First-principles data

Formula & Space group & System & Functional & net magnetization [μB per atom] \\
\hline
tetragonal VCoSr2O6 & P4/mmm & at 4 GPa & PBE & 0.18 \\